Simulation summary

* NiV₂ in Fmmm, orthorhombic: DFT (r2SCAN) enthalpy of formation -0.14 eV/atom
* MnSe₄SnTl₂ in I4̄2m, tetragonal: r2SCAN+rVV10 enthalpy of formation -0.60 eV/atom
* CrK₂O₁₂Pu₃ in C2/m, monoclinic: DFT (r2SCAN) enthalpy of formation -2.45 eV/atom
* HfO₆Sr₂Tc in Fm3̄m, cubic: DFT (r2SCAN) enthalpy of formation -3.02 eV/atom
* CaCuGa in C2/m, monoclinic: DFT (r2SCAN) enthalpy of formation -0.36 eV/atom
* In2Ga8Al in P4/mmm: DFT (r2SCAN) enthalpy of formation 0.11 eV/atom
* Ir₂MnRh in I4̄m2, tetragonal: DFT (r2SCAN) enthalpy of formation -0.24 eV/atom
* C₂H₆AlCl₃Te in Pbcm, orthorhombic: r2SCAN+rVV10 enthalpy of formation -0.65 eV/atom
* LiEuLuS3 in C2/m: DFT (r2SCAN) enthalpy of formation -2.20 eV/atom
* Y2VNi9 in P4/mmm: DFT (r2SCAN) enthalpy of formation -0.17 eV/atom
* Co₄Ge₇Zr₄ in I4/mmm, tetragonal: DFT (r2SCAN) enthalpy of formation -0.56 eV/atom
* AgZr₂ in C2/m, monoclinic: DFT (r2SCAN) enthalpy of formation -0.02 eV/atom
* Ag₈AlMg₂ in Immm, orthorhombic: DFT (r2SCAN) enthalpy of formation -0.05 eV/atom
* Fe₃NbO₂₄P₆ in R3, rhombohedral: r2SCAN+U enthalpy of formation -2.12 eV/atom
* As₄Pd₄Sr₃ in Immm, orthorhombic: DFT (r2SCAN) enthalpy of formation -0.97 eV/atom
* GeNi₉Zn₂ in P4/mmm, tetragonal: DFT (r2SCAN) enthalpy of formation -0.15 eV/atom
* BaCu₂F₈ in P1̄, triclinic: DFT (r2SCAN) enthalpy of formation -2.33 eV/atom
* Ba2MgIn3Ge4 in P-4m2: DFT (r2SCAN) enthalpy of formation -0.43 eV/atom
* Ni₁₀Si₂Tb in P4/nmm, tetragonal: DFT (r2SCAN) enthalpy of formation -0.41 eV/atom
* MgRh₆Zn₅ in Immm, orthorhombic: DFT (r2SCAN) enthalpy of formation -0.45 eV/atom
* GeLuPd₂ in Pnma, orthorhombic: DFT (r2SCAN) enthalpy of formation -0.91 eV/atom
* BaIrIn in P21/c: DFT (r2SCAN) enthalpy of formation -0.41 eV/atom
* Sc5Mg2Ir2In in P4/mbm: DFT (r2SCAN) enthalpy of formation -0.55 eV/atom
* IrNbZn in P6̄2m, hexagonal: DFT (r2SCAN) enthalpy of formation -0.47 eV/atom